At the PBEsol on HSE06 geometries level, aluminum-site scandium adjacent to aluminum-site calcium (Sc(Al)–Ca(Al)) in wurtzite aluminium nitride (charge +1, spin 1, about Cs symmetry, nucleus: N with 4 Al at 1.86 to 1.91 Å, 2.79 Å from the atom with the most spin, mean of 2 alike) shows an isotropic part of the nitrogen-14 hyperfine tensor of 1.06 MHz, a nitrogen-14 anisotropic hyperfine parameter (A∥ − a)/2 of 2.02 MHz, a CQ(¹⁴N) of -0.13 MHz and an integrated spin magnetization in the atom's Voronoi volume of 0.076 electrons.